First-principles data

According to r2SCAN, AgInCl3Br (P1) has a density of 3.575 g/cm³, a mean distance to the nearest neighbour of 2.444 Å, a lattice constant a of 5.728 Å, a lattice constant b of 5.780 Å, a lattice constant c of 6.971 Å and a mean distance from the In site to its 4 nearest neighbours of 2.422 Å. At the r2SCAN level, Ta3Mo (Immm) shows a density of 15.27 g/cm³, a mean distance to the nearest neighbour of 2.761 Å, a lattice constant a of 3.241 Å, a lattice constant b of 4.635 Å, a lattice constant c of 9.247 Å and a mean distance from the Ta site to its first shell of neighbours of 2.955 Å. At the PBEsol level, CaCd2La (Fm-3m) shows a density of 6.016 g/cm³, a mean distance to the nearest neighbour of 3.308 Å, a lattice constant a of 7.639 Å and a mean distance from the Cd site to its 8 nearest neighbours of 3.308 Å. At the r2SCAN+D3(BJ) level, Sn2SSeTe2 (Pm) shows a density of 5.863 g/cm³, a mean distance to the nearest neighbour of 2.751 Å, a lattice constant a of 6.383 Å, a lattice constant b of 3.935 Å, a lattice constant c of 6.807 Å and a β of the conventional cell of 90.01 °. According to PBEsol, Mg2AlGa3O8 (R-3m) has a density of 4.796 g/cm³, a mean distance to the nearest neighbour of 1.953 Å, a lattice constant a of 5.885 Å, a lattice constant c of 14.29 Å and a mean distance from the Mg site to its 4 nearest neighbours of 1.968 Å. At the r2SCAN level, Al4NAs3 (Amm2) shows a density of 3.753 g/cm³, a mean distance to the nearest neighbour of 2.189 Å, a lattice constant a of 3.784 Å, a lattice constant b of 7.602 Å, a lattice constant c of 10.66 Å and a mean distance from the Al site to its first shell of neighbours of 2.216 Å. At the r2SCAN level, Zr6Al2GaC3 (C2/m) shows a density of 5.699 g/cm³, a mean distance to the nearest neighbour of 2.476 Å, a lattice constant a of 5.753 Å, a lattice constant b of 9.962 Å, a lattice constant c of 7.441 Å and a β of the conventional cell of 104.9 °. At the r2SCAN level, VMnFeSn (F-43m) (remark: doubtful: a missing or small moment may come from starting with too little spin, or none) shows a density of 8.932 g/cm³, a mean distance to the nearest neighbour of 2.568 Å, a lattice constant a of 5.930 Å and a mean distance from the V site to its 8 nearest neighbours of 2.568 Å. At the r2SCAN level, Ag2PbSeTe2 (Cmc21) shows a density of 6.400 g/cm³, a mean distance to the nearest neighbour of 2.713 Å, a lattice constant a of 13.72 Å, a lattice constant b of 7.712 Å, a lattice constant c of 7.428 Å and a mean distance from the Pb site to its 4 nearest neighbours of 2.829 Å. According to r2SCAN, LiSr2AuO4 (P4/mmm) has a density of 6.613 g/cm³, a mean distance to the nearest neighbour of 2.172 Å, a lattice constant a of 5.709 Å, a lattice constant c of 3.414 Å and a mean distance from the Au site to its 4 nearest neighbours of 2.014 Å. According to r2SCAN, Zr6AlN (R-3) has a density of 6.104 g/cm³, a mean distance to the nearest neighbour of 2.355 Å, a lattice constant a of 8.494 Å, a lattice constant c of 7.685 Å and a mean distance from the N site to its 6 nearest neighbours of 2.249 Å. In the lab, PbSnO3 (phase not stated) shows a density of 8.1 g/cm³. At the HSE06 level, PbSnO3 (Cmcm) shows a density of 8.745 g/cm³, a mean distance to the nearest neighbour of 2.150 Å, a lattice constant a of 3.200 Å, a lattice constant b of 11.21 Å, a lattice constant c of 7.912 Å and a mean distance from the Pb site to its 8 nearest neighbours of 2.711 Å. According to r2SCAN, CuAsTe (Pmn21) has a density of 6.882 g/cm³, a mean distance to the nearest neighbour of 2.533 Å, a lattice constant a of 3.912 Å, a lattice constant b of 5.028 Å, a lattice constant c of 6.528 Å and a mean distance from the Cu site to its 6 nearest neighbours of 2.612 Å. Experimentally, Ga2O3 (corundum, R-3c) has a density of 6.44 g/cm³ (calculated from unit cell). According to r2SCAN, Ga2O3 (R3m) has a density of 6.064 g/cm³, a mean distance to the nearest neighbour of 1.946 Å, a lattice constant a of 3.151 Å, a lattice constant c of 17.91 Å and a shortest distance from Ga to another atom of 1.820 Å. According to r2SCAN+D3(BJ), BiGaTe3 (Cmc21) has a density of 6.316 g/cm³, a mean distance to the nearest neighbour of 2.708 Å, a lattice constant a of 4.296 Å, a lattice constant b of 23.07 Å, a lattice constant c of 7.020 Å and a mean distance from the Bi site to its 6 nearest neighbours of 3.127 Å. At the r2SCAN level, Sc2Ge (P4/nmm) shows a density of 4.362 g/cm³, a mean distance to the nearest neighbour of 2.824 Å, a lattice constant a of 4.073 Å, a lattice constant c of 7.461 Å and a mean distance from the Sc site to its first shell of neighbours of 2.892 Å. At the r2SCAN level, Pd2InSn (P4/mmm) shows a density of 10.32 g/cm³, a mean distance to the nearest neighbour of 2.844 Å, a lattice constant a of 3.308 Å, a lattice constant c of 6.562 Å and a mean distance from the Sn site to its 8 nearest neighbours of 2.883 Å. At the PBEsol level, Ba2ErPO6 (Fm-3m) shows a density of 7.477 g/cm³, a mean distance to the nearest neighbour of 2.014 Å, a lattice constant a of 7.965 Å and a mean distance from the P site to its 6 nearest neighbours of 1.750 Å. According to r2SCAN, IrPtAl2 (Fm-3m) has a density of 13.13 g/cm³, a mean distance to the nearest neighbour of 2.627 Å, a lattice constant a of 6.067 Å and a mean distance from the Pt site to its 8 nearest neighbours of 2.627 Å. At the r2SCAN level, In3Al2N3P2 (R3m) shows a density of 4.878 g/cm³, a mean distance to the nearest neighbour of 2.091 Å, a lattice constant a of 3.619 Å, a lattice constant c of 45.22 Å and a mean distance from the In site to its first shell of neighbours of 2.196 Å. According to r2SCAN, ordered AlAs0.4P0.6 (R3m) has a density of 2.923 g/cm³, a mean distance to the nearest neighbour of 2.392 Å, a lattice constant a of 3.930 Å, a lattice constant c of 48.13 Å and a mean distance from the P site to its 4 nearest neighbours of 2.389 Å. At the r2SCAN level, Li5PSe (P4/mmm) shows a density of 2.263 g/cm³, a mean distance to the nearest neighbour of 2.568 Å, a lattice constant a of 4.155 Å, a lattice constant c of 6.148 Å and a mean distance from the Se site to its 8 nearest neighbours of 2.545 Å. At the r2SCAN level, CsNa2SbSe2S2 (Fmm2) shows a density of 3.442 g/cm³, a mean distance to the nearest neighbour of 2.654 Å, a lattice constant a of 10.32 Å, a lattice constant b of 10.90 Å, a lattice constant c of 8.971 Å and a mean distance from Se to its nearest neighbour of 2.486 Å. According to r2SCAN, La6Sb2BiAs3 (C2) has a density of 6.378 g/cm³, a mean distance to the nearest neighbour of 3.137 Å, a lattice constant a of 7.846 Å, a lattice constant b of 13.58 Å, a lattice constant c of 7.837 Å and a β of the conventional cell of 109.6 °.